Calculated properties

MgO (space group Fm-3m), Li on Mg's site next to N on O's site, charge +3, spin 1/2, about Cs symmetry by DD-PBE0 on HSE06 geometries → spin population summed over all Li atoms 0.03 electrons, spin population summed over all Mg atoms 0.02 electrons, spin population summed over all N atoms 0.60 electrons, spin population summed over all O atoms 0.34 electrons
zinc monoxide, complex of an O vacancy and substitutional Li on the Zn site, net charge 0, electron spin 1/2, roughly Cs local symmetry by HSE06 (remark: this charge is never the stable one) → spin population summed over all Li atoms 0.05 electrons, spin population summed over all O atoms 0.32 electrons, spin population summed over all Zn atoms 0.63 electrons